Zn3BeTe4 [P-43m], gap: own; MPB, on r2SCAN; shortest wavelength with anomalous dispersion in a waveguide: 772 nm
β-Mg₂Si, gap: G0W0; MPB, on r2SCAN with the gap of G₀W₀@r2SCAN (remark: the shortest wavelength that was tried); shortest wavelength with anomalous dispersion in a waveguide: 1780 nm
Bi₂Si₂O₇ [C2/m]; MPB, on r2SCAN with the gap of HSE06; shortest wavelength with anomalous dispersion in a waveguide: 658 nm
pyroxene-type BiGaO₃, gap: own; MPB, on r2SCAN; shortest wavelength with anomalous dispersion in a waveguide: 740 nm
scheelite-type BaMoO₄, gap: G0W0; MPB, on r2SCAN with the gap of G₀W₀@r2SCAN; shortest wavelength with anomalous dispersion in a waveguide: 598 nm
Sr₂InTaO₆ [I4/m]; MPB, on r2SCAN with the gap of HSE06; shortest wavelength with anomalous dispersion in a waveguide: 586 nm
ScInTe₃ [Cmc2₁]; MPB, on r2SCAN with the gap of HSE06 (remark: the shortest wavelength that was tried); shortest wavelength with anomalous dispersion in a waveguide: 1064 nm
Mg2Mo3O8 [P63mc]; r2SCAN+U with the gap of HSE06; shortest wavelength with anomalous dispersion in a waveguide: 729 nm
BaCdGeTe₄ [Ama2]; MPB, on r2SCAN+rVV10 with the gap of HSE06 (remark: the shortest wavelength that was tried); shortest wavelength with anomalous dispersion in a waveguide: 1128 nm
Sr₃Ga₂As₄ [C2/c]; MPB, on r2SCAN+rVV10 with the gap of HSE06 (remark: the shortest wavelength that was tried); shortest wavelength with anomalous dispersion in a waveguide: 1022 nm
Ag₂ZnGeTe₄ [I4̄]; MPB, on r2SCAN with the gap of HSE06; shortest wavelength with anomalous dispersion in a waveguide: 1708 nm
ordered In₀.₅Ga₀.₅O [Pbca]; MPB, on r2SCAN with the gap of HSE06 (remark: the shortest wavelength that was tried); shortest wavelength with anomalous dispersion in a waveguide: 1207 nm